[DFT-PBE] NaLaZr2O6 (space group Fm-3m, cubic): formation energy from the elements = -3.08 eV per atom
[DFT-HSE06] CdNiO2 (space group P3m1, trigonal), on the lattice of CdZnO2: largest local spin magnetic moment μ_spin = 1.627 μ_B
[GFN1-xTB (tight binding)] hcp Ru (space group P63/mmc), +0.75% biaxial strain in the (10-10) plane: E_strain = 2.545 meV atom⁻¹, ⟨σ∥⟩ (tension positive) = 3.537 GPa
[PBEsol+D3(BJ)] soda niter (NaNO3), at 8 GPa (remark: doubtful): electron band mass = 2.74 m_0